Crystal & System & Method & Remark & Franck–Condon level for +2 → +1 above the valence band top of 4H-SiC [eV] & Ionic relaxation energy in charge state +1 after a vertical transition from charge state +2 [eV] & Franck–Condon level for +1 → +2 above the valence band top of 4H-SiC [eV] & Ionic relaxation energy in charge state +2 after a vertical transition from charge state +1 [eV] & Mass-weighted distortion ΔQ (+2/+1) [amu^½ Å] \\
\hline
interstitial C near the interface of SiO2 on the polar faces of 4H-SiC (model 3) & 5.4 Å into the 4H-SiC from interface 2, the C face, (000-1), of 4H-SiC against SiO2, bonded to 1 C + 2 Si at charge +2, bonded to 4 Si at charge -2 & HSE06 & one site in one model; this method missed its lab check & 1.31 & 0.54 & 0.24 & 0.54 & 1.2 \\